Computed values

crystal	symmetry	case	method	result
YMnRuC2	#119	Co_Ru center, substitution level 1/5	DFT (PBEsol)	lattice constant a 3.571 Å; lattice constant c 9.531 Å; mean distance from the doped site to its 4 nearest neighbours 1.908 Å; change in volume per atom -2.272 %
ordered Hf0.5Zr0.5Pd2In(11-20) slab	#187	film thickness 4.5 Å	DFT (r2SCAN)	density of states within about 0.2 eV of the Fermi level 0.691 states/eV per atom